Computed values

HSE06 ΔSCF on r2SCAN geometries run on InGaZnO4 (amorphous, quench rate = 3 K/ps), Ga atom (with a share of the trapped electrons; neighbours O at 1.83, 1.83 and 1.91 Å; nearest metal Zn at 2.57 Å; 1.46 Å from the defect) at an O vacancy (charge 0; the missing O was bonded to 2 In, 1 Ga and 1 Zn; nearest metals Ga at 1.5 Å, Zn at 1.8 Å, In at 2.0 Å, In at 2.5 Å and Zn at 3.3 Å) (remark: not checked against measurements; a learned potential made the glass) finished: core-level Ga 2p binding-energy shift (relative to its element's mean in the defect-free film) = -0.34 eV